Relaxed structures from a DFT study of interstitial Li at the C core of the Frank partial of vacancy type in SiC (P63mc)

They can include metastable forms and reference structures, such as a clean host or a free molecule. Learned potentials proposed many of the starting structures, and made any amorphous part.

The defect in the dipole's cell (C360LiSi360, charge +1), relaxed in r2SCAN:
721
Lattice="15.9459 -19.0004 0.0069 16.0182 19.0004 0.1043 0 0 12.3107" pbc="T T T"
Si 19.477 -8.421 0.045
C 14.215 -6.5 0.032
Si 15.998 -5.933 0.046
C 10.75 -3.746 0.033
Si 12.585 -3.365 0.05
Si 3.459 0.328 0.015
Si 5.335 3.042 0.05
C 5.346 4.952 0.033
Si 7.103 5.774 0.047
C 7.123 7.671 0.047
C 19.492 -6.538 0.056
Si 21.246 -5.858 0.061
C 16.053 -4.064 0.063
C 21.265 -3.994 0.075
Si 17.814 -3.438 0.076
C 17.893 -1.565 0.102
C 12.733 -1.534 0.076
Si 11.035 -0.91 0.082
Si 16.157 -0.94 0.089
Si 21.367 -0.912 0.124
C 11.03 0.885 0.079
C 16.132 0.925 0.106
Si 14.399 1.543 0.081
C 8.954 2.846 0.07
C 14.288 3.402 0.078
C 19.485 3.42 0.119
Si 10.728 3.741 0.068
Si 21.242 3.987 0.126
Si 16.029 4.054 0.094
C 10.677 5.596 0.064
C 21.269 5.847 0.099
C 16.005 5.927 0.087
Si 12.455 6.371 0.074
Si 17.767 6.571 0.095
C 12.467 8.249 0.07
C 17.768 8.464 0.088
Si 10.661 8.683 0.06
Si 15.993 9.079 0.079
Si 9.226 1.011 0.19
Si 19.539 1.551 0.174
C 21.273 0.916 0.269
C 25.258 0.461 1.349
Si 6.122 0.509 1.434
C 16.754 -16.74 1.529
C 13.224 -14.04 1.524
Si 15.019 -13.483 1.541
C 9.728 -11.11 1.53
Si 13.284 -10.83 1.546
C 7.951 -8.4 1.526
Si 11.525 -8.167 1.544
C 6.188 -5.665 1.521
Si 7.999 -5.225 1.513
C 8.036 -3.317 1.491
C 2.649 -2.88 1.505
Si 4.487 -2.266 1.528
Si 24.234 -1.104 1.531
Si 0.742 0.335 1.51
Si 27.178 0.528 1.497
Si 2.622 2.912 1.548
C 18.596 -14.169 1.56
Si 20.371 -13.451 1.58
C 15.04 -11.568 1.556
C 20.389 -11.543 1.581
Si 18.597 -10.97 1.573
C 18.6 -9.079 1.58
C 13.274 -8.94 1.555
C 23.929 -8.739 1.592
Si 16.834 -8.45 1.573
Si 22.124 -8.292 1.591
C 16.857 -6.565 1.584
C 22.127 -6.428 1.599
C 11.543 -6.288 1.553
Si 18.622 -5.931 1.596
Si 13.36 -5.849 1.57
Si 23.875 -5.706 1.593
C 18.662 -4.061 1.612
C 13.428 -4 1.588
C 23.853 -3.887 1.589
Si 15.21 -3.427 1.603
Si 20.41 -3.401 1.62
Si 9.854 -3.038 1.567
Si 25.506 -2.975 1.589
C 29.114 -2.935 1.582
C 15.313 -1.562 1.623
C 10.031 -1.197 1.625
Si 13.594 -0.93 1.612
Si 18.746 -0.937 1.649
C 4.386 -0.307 1.555
C 30.868 -0.304 1.587
C 13.592 0.914 1.613
Si 11.863 1.497 1.608
C 6.264 2.46 1.597
C 27.356 2.517 1.582
Si 29.174 3.026 1.606
Si 8.006 3.344 1.605
C 11.674 3.31 1.602
C 16.889 3.436 1.637
Si 23.87 3.795 1.575
Si 13.41 3.986 1.616
C 8.013 5.239 1.591
C 23.927 5.639 1.595
C 13.367 5.836 1.614
C 18.635 5.93 1.637
Si 25.747 5.994 1.614
Si 9.77 6.103 1.602
Si 15.124 6.535 1.623
Si 20.41 6.506 1.636
C 9.796 7.983 1.598
Si 7.982 8.388 1.589
C 15.123 8.421 1.618
C 20.416 8.389 1.629
Si 23.992 8.711 1.624
Si 13.331 8.941 1.609
Si 18.658 9.081 1.626
C 13.324 10.84 1.6
C 18.651 10.985 1.621
Si 11.516 11.299 1.593
Si 22.214 11.417 1.627
Si 16.867 11.639 1.611
C 11.503 13.213 1.587
C 16.858 13.564 1.603
Si 13.225 14.087 1.588
Si 18.659 14.189 1.614
Si 14.972 16.756 1.59
C 20.503 -1.542 1.655
C 8.84 -0.089 1.721
C 18.696 0.927 1.698
Si 16.961 1.56 1.656
C 22.084 3.357 1.67
Si 18.636 4.054 1.652
Si 22.164 1.513 1.849
C 7.452 -0.502 2.288
Si 24.474 1.272 2.832
C 14.023 -16.691 3.042
Si 15.847 -16.087 3.066
C 15.899 -14.163 3.081
Si 17.692 -13.533 3.099
Si 12.373 -13.303 3.064
C 17.712 -11.618 3.109
C 12.382 -11.391 3.081
Si 15.938 -10.963 3.099
Si 21.257 -10.855 3.126
Si 10.635 -10.582 3.071
C 15.942 -9.071 3.107
C 21.256 -8.976 3.128
C 10.607 -8.692 3.077
Si 14.187 -8.374 3.097
Si 19.476 -8.42 3.123
Si 24.804 -8.035 3.133
Si 8.855 -7.861 3.064
C 14.215 -6.499 3.107
C 19.491 -6.536 3.134
C 24.808 -6.166 3.131
C 8.852 -5.957 3.063
Si 15.998 -5.932 3.123
Si 21.246 -5.858 3.14
Si 10.684 -5.593 3.087
Si 26.529 -5.267 3.132
Si 5.351 -4.909 3.06
C 16.053 -4.063 3.14
C 10.745 -3.73 3.103
Si 12.584 -3.356 3.125
Si 23.001 -3.313 3.126
C 26.499 -3.339 3.127
C 5.387 -2.939 3.064
Si 7.222 -2.361 3.072
Si 28.16 -2.335 3.114
C 12.758 -1.532 3.149
C 23.163 -1.417 3.1
Si 11.067 -0.886 3.143
C 1.667 -0.306 3.05
C 28.049 -0.273 3.063
Si 3.484 0.345 3.079
Si 29.936 0.356 3.116
C 3.54 2.284 3.087
C 8.978 2.885 3.134
Si 5.327 3.037 3.115
C 24.689 3.088 3.095
Si 26.534 3.319 3.127
Si 10.737 3.751 3.144
C 5.339 4.96 3.113
C 10.685 5.603 3.141
Si 7.097 5.779 3.128
Si 23.068 6.321 3.143
C 7.121 7.676 3.127
C 12.469 8.251 3.147
Si 10.662 8.684 3.138
C 10.667 10.563 3.132
C 15.981 10.984 3.149
Si 14.181 11.553 3.139
C 14.157 13.494 3.13
Si 15.94 14.192 3.139
C 15.91 16.122 3.133
Si 17.734 16.765 3.15
C 21.265 -3.994 3.153
Si 17.814 -3.437 3.154
C 17.894 -1.565 3.181
Si 16.158 -0.94 3.169
Si 21.367 -0.912 3.202
C 11.134 0.911 3.151
C 16.131 0.925 3.19
Si 9.351 1.077 3.154
Si 14.398 1.543 3.169
C 14.287 3.402 3.16
C 19.485 3.42 3.197
Si 21.242 3.987 3.203
Si 16.029 4.054 3.173
C 26.594 5.239 3.151
C 21.269 5.847 3.176
C 16.006 5.927 3.165
Si 12.457 6.375 3.151
Si 17.768 6.572 3.172
C 23.073 8.193 3.157
C 17.768 8.465 3.164
Si 21.322 8.955 3.164
Si 15.993 9.08 3.157
C 21.313 10.849 3.163
Si 19.554 11.601 3.158
C 19.558 13.531 3.155
C 21.273 0.916 3.347
Si 19.538 1.55 3.252
C 7.446 -0.504 3.975
C 25.258 0.461 4.427
C 16.752 -16.74 4.608
C 18.595 -14.17 4.641
C 13.224 -14.04 4.602
Si 15.019 -13.484 4.62
C 15.04 -11.568 4.634
C 9.728 -11.112 4.605
Si 13.285 -10.83 4.623
C 13.276 -8.941 4.631
C 7.949 -8.408 4.595
Si 11.527 -8.169 4.617
C 11.546 -6.29 4.622
Si 13.362 -5.85 4.644
C 6.191 -5.669 4.598
Si 8.004 -5.233 4.611
C 8.042 -3.322 4.635
Si 9.86 -3.041 4.641
C 2.649 -2.88 4.591
Si 4.489 -2.262 4.599
Si 24.234 -1.104 4.609
C 4.388 -0.302 4.603
C 8.829 -0.101 4.563
Si 0.739 0.334 4.581
Si 27.178 0.528 4.576
C 6.263 2.457 4.634
Si 2.621 2.911 4.622
Si 20.372 -13.454 4.658
C 20.39 -11.545 4.664
Si 18.597 -10.971 4.653
C 18.6 -9.079 4.659
C 23.929 -8.739 4.671
Si 16.834 -8.451 4.651
Si 22.124 -8.292 4.67
C 16.857 -6.565 4.662
C 22.127 -6.428 4.677
Si 18.622 -5.931 4.674
Si 23.875 -5.706 4.671
C 18.662 -4.061 4.69
C 13.43 -4.001 4.662
C 23.853 -3.887 4.667
Si 15.21 -3.427 4.68
Si 20.41 -3.401 4.698
Si 25.506 -2.975 4.667
C 29.112 -2.935 4.659
C 15.313 -1.562 4.705
C 20.503 -1.542 4.733
C 10.033 -1.204 4.654
Si 13.593 -0.93 4.694
Si 18.746 -0.937 4.728
C 30.865 -0.304 4.664
C 13.589 0.914 4.715
Si 11.856 1.494 4.704
Si 16.961 1.559 4.738
C 27.355 2.516 4.66
Si 29.173 3.025 4.685
Si 8.007 3.337 4.663
C 11.673 3.309 4.69
C 16.889 3.435 4.717
C 22.084 3.357 4.747
Si 23.869 3.795 4.652
Si 13.408 3.985 4.699
Si 18.636 4.054 4.73
C 8.014 5.235 4.667
C 23.926 5.639 4.67
C 13.367 5.835 4.693
C 18.635 5.93 4.714
Si 25.747 5.993 4.691
Si 9.769 6.101 4.677
Si 15.123 6.535 4.701
Si 20.41 6.505 4.711
C 9.796 7.982 4.676
Si 7.982 8.387 4.668
C 15.123 8.421 4.695
C 20.416 8.388 4.702
Si 23.992 8.707 4.695
Si 13.331 8.94 4.686
Si 18.657 9.081 4.7
C 13.324 10.839 4.678
C 18.65 10.983 4.694
Si 11.516 11.299 4.671
Si 22.215 11.414 4.701
Si 16.867 11.638 4.687
C 11.503 13.213 4.664
C 16.857 13.563 4.68
Si 13.224 14.087 4.665
Si 18.658 14.19 4.69
Si 14.969 16.755 4.666
Si 6.126 0.502 4.818
C 18.696 0.927 4.778
Si 22.164 1.513 4.927
Si 24.473 1.272 5.91
C 14.025 -16.691 6.121
Si 15.85 -16.089 6.146
Si 12.374 -13.305 6.142
Si 10.639 -10.591 6.147
Si 8.865 -7.899 6.132
C 8.872 -6.021 6.127
Si 5.339 -4.952 6.136
C 1.655 -0.314 6.125
C 28.052 -0.273 6.142
Si 3.455 0.327 6.135
Si 9.195 0.965 6.146
C 15.9 -14.165 6.161
Si 17.694 -13.536 6.179
C 17.713 -11.621 6.189
C 12.384 -11.395 6.159
Si 15.938 -10.965 6.177
Si 21.259 -10.861 6.207
C 15.943 -9.073 6.185
C 21.258 -8.98 6.207
C 10.615 -8.707 6.152
Si 14.188 -8.376 6.174
Si 19.478 -8.422 6.201
Si 24.805 -8.036 6.211
C 14.216 -6.5 6.184
C 19.492 -6.538 6.212
C 24.808 -6.167 6.209
Si 15.998 -5.933 6.201
Si 21.246 -5.858 6.218
Si 10.692 -5.617 6.158
Si 26.529 -5.268 6.209
C 16.053 -4.064 6.218
C 21.264 -3.994 6.231
C 10.758 -3.753 6.173
Si 12.588 -3.366 6.2
Si 17.814 -3.438 6.232
Si 23.001 -3.313 6.204
C 26.5 -3.339 6.205
C 5.388 -2.98 6.153
Si 28.161 -2.335 6.192
C 12.734 -1.536 6.222
C 23.163 -1.418 6.178
Si 11.032 -0.912 6.204
Si 16.156 -0.94 6.249
Si 29.942 0.356 6.195
C 11.019 0.882 6.22
C 3.546 2.272 6.163
C 8.954 2.832 6.197
Si 5.338 3.03 6.175
C 24.688 3.089 6.173
Si 26.534 3.318 6.205
C 14.287 3.401 6.241
Si 10.718 3.732 6.218
C 5.346 4.947 6.195
C 26.594 5.238 6.228
C 10.676 5.592 6.218
Si 7.103 5.77 6.205
C 16.005 5.927 6.243
Si 23.068 6.319 6.219
Si 12.452 6.369 6.228
Si 17.767 6.57 6.249
C 7.123 7.669 6.206
C 12.467 8.247 6.225
C 23.073 8.19 6.232
C 17.768 8.464 6.24
Si 10.661 8.682 6.216
Si 21.321 8.947 6.238
Si 15.993 9.078 6.233
C 10.668 10.562 6.21
C 21.309 10.837 6.235
C 15.98 10.982 6.225
Si 14.18 11.551 6.216
Si 19.548 11.588 6.234
C 14.155 13.493 6.207
C 19.547 13.516 6.232
Si 15.936 14.189 6.215
C 15.904 16.118 6.21
Si 17.722 16.756 6.224
Si 7.259 -2.61 6.278
C 17.892 -1.565 6.261
Si 21.367 -0.912 6.28
C 16.131 0.925 6.274
Si 14.397 1.542 6.254
Si 19.538 1.55 6.331
C 19.485 3.42 6.275
Si 21.242 3.987 6.281
Si 16.028 4.054 6.253
C 21.269 5.846 6.253
C 21.273 0.916 6.425
Si 6.109 0.417 7.198
C 7.459 -0.924 7.522
C 25.258 0.46 7.504
C 16.76 -16.743 7.688
C 18.6 -14.178 7.72
C 13.224 -14.042 7.68
Si 15.019 -13.485 7.698
Si 20.381 -13.473 7.742
C 15.04 -11.57 7.712
C 20.393 -11.558 7.744
C 9.73 -11.116 7.684
Si 18.6 -10.977 7.731
Si 13.286 -10.833 7.701
C 18.602 -9.083 7.736
C 13.278 -8.944 7.709
C 23.93 -8.742 7.749
Si 16.835 -8.453 7.728
C 7.952 -8.421 7.675
Si 22.125 -8.294 7.748
Si 11.529 -8.178 7.695
C 16.857 -6.566 7.74
C 11.55 -6.3 7.701
Si 13.364 -5.854 7.723
C 6.182 -5.714 7.675
Si 23.875 -5.706 7.748
Si 8.023 -5.384 7.674
C 13.432 -4.004 7.74
C 23.853 -3.887 7.744
C 8.09 -3.554 7.675
Si 9.883 -3.118 7.718
Si 25.506 -2.975 7.745
C 2.632 -2.896 7.663
C 29.113 -2.935 7.738
Si 4.457 -2.301 7.668
Si 24.235 -1.104 7.687
C 4.41 -0.34 7.662
C 8.8 -0.274 7.706
C 30.875 -0.305 7.746
Si 0.757 0.332 7.668
Si 27.179 0.528 7.653
C 6.296 2.36 7.708
C 27.355 2.516 7.738
Si 2.632 2.902 7.702
Si 8.013 3.305 7.729
Si 23.869 3.794 7.73
C 8.018 5.212 7.742
C 23.926 5.638 7.748
Si 7.982 8.383 7.746
Si 11.516 11.298 7.748
C 11.504 13.213 7.742
Si 13.224 14.087 7.743
Si 14.971 16.755 7.746
C 22.128 -6.429 7.755
Si 18.622 -5.932 7.752
C 18.662 -4.061 7.768
Si 15.21 -3.428 7.757
Si 20.41 -3.401 7.776
C 15.301 -1.562 7.781
C 20.503 -1.542 7.811
C 10.024 -1.268 7.75
Si 13.577 -0.935 7.767
Si 18.746 -0.937 7.806
C 13.552 0.91 7.781
Si 11.807 1.48 7.759
Si 16.961 1.56 7.817
Si 29.173 3.025 7.763
C 11.658 3.297 7.763
C 16.89 3.436 7.795
C 22.084 3.357 7.825
Si 13.4 3.979 7.774
Si 18.637 4.054 7.808
C 13.361 5.83 7.77
C 18.635 5.93 7.792
Si 25.747 5.99 7.769
Si 9.768 6.095 7.753
Si 15.121 6.532 7.778
Si 20.41 6.503 7.79
C 9.796 7.977 7.753
C 15.123 8.419 7.773
C 20.416 8.385 7.78
Si 23.992 8.697 7.775
Si 13.33 8.939 7.764
Si 18.656 9.075 7.778
C 13.324 10.838 7.756
C 18.647 10.975 7.771
Si 22.203 11.382 7.779
Si 16.864 11.633 7.765
C 16.85 13.557 7.757
Si 18.648 14.175 7.766
C 18.697 0.927 7.857
Si 22.165 1.513 8.004
Si 24.474 1.272 8.987
Si 7.233 -2.748 9.106
C 14.025 -16.691 9.198
Si 15.851 -16.089 9.221
C 15.9 -14.166 9.237
Si 12.374 -13.306 9.22
C 12.385 -11.397 9.237
Si 10.64 -10.595 9.226
C 10.619 -8.713 9.233
Si 8.868 -7.919 9.222
C 8.879 -6.048 9.221
Si 10.697 -5.636 9.243
Si 5.322 -4.988 9.211
C 5.36 -3.022 9.204
C 1.707 -0.313 9.208
C 28.052 -0.273 9.219
Si 3.547 0.331 9.227
C 3.564 2.259 9.242
Si 17.694 -13.538 9.254
C 17.712 -11.623 9.265
Si 15.938 -10.965 9.255
Si 21.262 -10.863 9.28
C 15.943 -9.073 9.263
C 21.259 -8.982 9.283
Si 14.188 -8.377 9.253
Si 19.479 -8.423 9.279
Si 24.805 -8.036 9.288
C 14.216 -6.501 9.264
C 19.492 -6.539 9.289
C 24.809 -6.167 9.287
Si 15.998 -5.934 9.279
Si 21.247 -5.858 9.295
Si 26.53 -5.267 9.287
C 16.052 -4.064 9.296
C 21.265 -3.995 9.309
C 10.764 -3.772 9.26
Si 12.594 -3.374 9.281
Si 17.813 -3.437 9.31
Si 23.001 -3.313 9.281
C 26.5 -3.339 9.283
Si 28.161 -2.335 9.27
C 17.888 -1.565 9.337
C 12.731 -1.543 9.306
C 23.164 -1.418 9.255
Si 11.031 -0.929 9.293
Si 16.151 -0.94 9.324
Li 7.159 -0.239 9.322
Si 29.942 0.356 9.272
C 11.021 0.866 9.305
C 16.119 0.926 9.345
Si 9.232 1.002 9.295
Si 14.381 1.54 9.322
C 8.954 2.843 9.289
Si 5.364 2.945 9.261
C 24.688 3.089 9.251
Si 26.534 3.318 9.283
C 14.282 3.4 9.315
Si 10.723 3.741 9.297
Si 16.026 4.053 9.328
C 5.362 4.9 9.268
C 26.594 5.238 9.307
C 10.676 5.594 9.296
Si 7.106 5.753 9.28
C 21.269 5.846 9.331
C 16.003 5.926 9.321
Si 23.068 6.318 9.299
Si 12.453 6.37 9.306
Si 17.766 6.569 9.327
C 7.124 7.659 9.282
C 12.467 8.247 9.303
C 23.074 8.188 9.314
C 17.768 8.463 9.319
Si 10.661 8.681 9.293
Si 21.32 8.941 9.321
Si 15.993 9.077 9.312
C 10.668 10.561 9.287
C 21.306 10.829 9.32
C 15.98 10.981 9.304
Si 14.18 11.551 9.294
Si 19.541 11.577 9.313
C 14.156 13.493 9.285
C 19.535 13.499 9.308
Si 15.937 14.189 9.294
C 15.909 16.12 9.289
Si 17.731 16.758 9.304
Si 21.368 -0.912 9.357
Si 19.541 1.551 9.408
C 19.486 3.42 9.352
Si 21.242 3.987 9.359
C 21.275 0.916 9.502
C 25.258 0.461 10.582
Si 8.011 -5.33 10.737
C 8.063 -3.457 10.691
C 2.644 -2.89 10.739
Si 0.758 0.333 10.734
Si 27.179 0.528 10.73
C 16.761 -16.742 10.76
C 18.6 -14.178 10.792
C 13.224 -14.041 10.758
Si 15.019 -13.485 10.775
Si 20.38 -13.472 10.802
C 15.04 -11.569 10.789
C 20.393 -11.557 10.812
C 9.729 -11.115 10.763
Si 18.6 -10.976 10.805
Si 13.285 -10.832 10.779
C 18.602 -9.083 10.813
C 13.277 -8.944 10.788
C 23.93 -8.742 10.825
Si 16.835 -8.452 10.806
C 7.95 -8.419 10.761
Si 22.125 -8.293 10.824
Si 11.528 -8.176 10.778
C 16.858 -6.566 10.817
C 22.128 -6.429 10.832
C 11.549 -6.298 10.788
Si 13.364 -5.854 10.804
Si 18.622 -5.932 10.829
C 6.183 -5.701 10.752
Si 23.875 -5.706 10.826
C 18.662 -4.061 10.845
C 13.431 -4.004 10.823
C 23.853 -3.887 10.822
Si 15.21 -3.428 10.837
Si 9.878 -3.11 10.793
Si 25.506 -2.975 10.822
C 29.114 -2.935 10.815
Si 4.478 -2.299 10.756
C 10.025 -1.262 10.845
Si 24.235 -1.104 10.764
Si 13.578 -0.934 10.848
C 4.44 -0.332 10.801
C 30.876 -0.304 10.817
Si 11.811 1.484 10.848
C 6.297 2.379 10.835
C 27.355 2.516 10.815
Si 2.632 2.903 10.774
Si 29.174 3.025 10.84
Si 8.017 3.315 10.836
C 11.66 3.3 10.837
Si 23.869 3.794 10.809
Si 13.402 3.98 10.85
C 8.018 5.216 10.826
C 23.926 5.639 10.828
C 13.362 5.831 10.847
Si 25.747 5.991 10.848
Si 9.77 6.098 10.834
C 9.796 7.978 10.831
Si 7.982 8.383 10.82
Si 13.33 8.939 10.842
C 13.324 10.839 10.834
Si 11.516 11.298 10.826
Si 16.865 11.634 10.844
C 11.504 13.213 10.82
C 16.853 13.559 10.837
Si 13.225 14.087 10.821
Si 18.652 14.178 10.846
Si 14.972 16.756 10.822
Si 20.41 -3.401 10.853
C 15.301 -1.562 10.858
C 20.503 -1.542 10.887
Si 18.746 -0.937 10.881
C 8.809 -0.301 10.869
C 13.554 0.911 10.857
C 18.697 0.927 10.93
Si 16.962 1.56 10.887
C 16.89 3.436 10.869
C 22.084 3.358 10.903
Si 18.637 4.054 10.885
C 18.635 5.93 10.87
Si 15.121 6.533 10.857
Si 20.41 6.504 10.869
C 15.123 8.419 10.851
C 20.416 8.385 10.863
Si 23.991 8.698 10.859
Si 18.656 9.076 10.859
C 18.648 10.976 10.855
Si 22.207 11.389 10.86
Si 22.165 1.514 11.083
C 7.508 -0.778 11.257
Si 6.092 0.485 11.357
Si 24.474 1.272 12.065
Si 7.253 -2.59 12.16
C 14.026 -16.691 12.274
Si 15.851 -16.088 12.297
C 15.901 -14.165 12.313
Si 17.694 -13.535 12.329
Si 12.373 -13.304 12.297
C 17.713 -11.621 12.341
C 12.382 -11.393 12.315
Si 15.938 -10.964 12.332
Si 10.637 -10.587 12.305
C 15.943 -9.072 12.341
C 10.611 -8.7 12.312
Si 14.187 -8.376 12.332
Si 8.859 -7.882 12.3
C 8.86 -5.991 12.298
Si 10.688 -5.61 12.326
Si 5.34 -4.947 12.291
C 5.39 -2.972 12.281
Si 28.161 -2.335 12.347
C 23.164 -1.417 12.332
C 1.662 -0.313 12.284
C 28.052 -0.273 12.295
Si 29.943 0.356 12.347
C 3.548 2.274 12.321
C 24.688 3.089 12.328
Si 21.259 -10.86 12.355
C 21.257 -8.979 12.359
Si 24.804 -8.035 12.365
C 24.808 -6.166 12.364
Si 26.529 -5.267 12.365
Si 23.001 -3.313 12.359
C 26.5 -3.339 12.36
Si 26.534 3.319 12.36
C 26.594 5.239 12.385
Si 23.068 6.32 12.379
C 23.073 8.191 12.395
Si 21.322 8.949 12.401
C 10.668 10.562 12.364
C 21.31 10.841 12.402
C 15.98 10.983 12.383
Si 14.181 11.552 12.372
Si 19.549 11.59 12.392
C 14.156 13.494 12.363
C 19.549 13.519 12.386
Si 15.938 14.19 12.373
C 15.908 16.12 12.366
Si 17.729 16.757 12.383
